Task: estimate the PBEsol result for a neutral S vacancy in MgPbSSe in P2/m (32-atom cell, from the pure elements).
Answer: defect formation energy 2.43 eV

Q: What does PET-OMat-S+D3(BJ) (machine-learned potential) give for Ga$_{4}$AsP$_{2}$Bi in P$\bar{4}$2m?
A: The incompressibility is 62 GPa.

Q: What does PET-MAD-S 1.6 (machine-learned potential) give for CuIn2 in Fm-3m?
A: The incompressibility is 63 GPa.

Q: What does optPBE-vdW give for the Mn$_{\mathrm{Co}}$ defect in HfCoFeSi$_{2}$ in I$\bar{4}$m2 (1 of 5 replaced)?
A: The density of states within about 0.4 eV of the Fermi energy is 0.594 states/eV per atom, the spin polarization around the Fermi energy is -7.99 %, the net magnetic moment of the simulation cell (spin only) is 2.34 μB and the maximum spin magnetic moment on a single atom is 1.679 μB.

Task: estimate the r²SCAN+D3(BJ) result for a 2D sheet of ordered WS$_{1.4}$Se$_{0.6}$ in Cm (number of layers: 1).
Answer: formation enthalpy -0.80 eV per atom

Q: What does HSE06 give for the Ga$_{\mathrm{Pb}}$ defect (site 1 of 6) in Pb$_{6}$SSe$_{2}$Te$_{3}$ in P3m1 (1 of 18 replaced) (remark: doubtful: a missing or small moment may come from starting with too little spin, or none)?
A: The computed largest gap near E$_{F}$ is 0.701 eV and the computed E$_{gap}$ (HOMO-LUMO) is 0.000 eV.

Task: estimate the HSE06 result for the IrRu(11$\bar{2}$0) surface in P$\bar{6}$m2 (4.1 Å thick layer).
Answer: density of states within about 0.2 eV of the Fermi energy 1.031 states/eV per atom

Task: estimate the r2SCAN result for AlGaInN$_{3}$ in P6$_{3}$mc.
Answer: unit cell dimension a 3.266 Å and length of lattice vector c 16.10 Å